Calculated properties

| Formula | Method | Remark | Result |
|---|---|---|---|
| hydrogen migration along a Σ5 [001](210) symmetric tilt grain boundary of bcc-Nb | DFT-PBEsol | the same calculation in r2SCAN missed its lab check | activation energy including any defect formation (along [001]) 0.20 eV; activation energy including any defect formation (along [1-20]) 0.35 eV; activation energy in the easiest direction minus the bulk's 0.05 eV; activation energy in the easiest direction minus the bulk's, plus the segregation energy -0.04 eV |
| intragranular diffusion of Ti in bulk Rh | DFT-r2SCAN | this method missed its lab check | activation energy including any defect formation 3.72 eV |
| niobium volume diffusion in crystalline fcc iridium | DFT-r2SCAN | this method missed its lab check | activation energy including any defect formation 4.36 eV |
| migration of Fe atoms along the symmetric Σ7 [$\bar{1}$11] tilt grain boundary on the (321) plane in fcc Al | RPBE | the same calculation in r2SCAN missed its lab check | activation energy including any defect formation (along [-111]) 1.26 eV; activation energy including any defect formation (along [1-45]) 1.26 eV |
| diffusion of germanium atoms through the body-centred cubic molybdenum lattice | RPBE | the same calculation in r2SCAN missed its lab check | activation energy including any defect formation 3.76 eV |
| Si diffusion along the Σ3 (110) twist grain boundary in bcc W | DFT-PBEsol | the same calculation in r2SCAN missed its lab check | activation energy including any defect formation (along [1-12]) 4.41 eV; activation energy including any defect formation (along [1-1-1]) 4.41 eV; activation energy in the easiest direction minus the bulk's -0.57 eV; activation energy in the easiest direction minus the bulk's, plus the segregation energy -0.84 eV |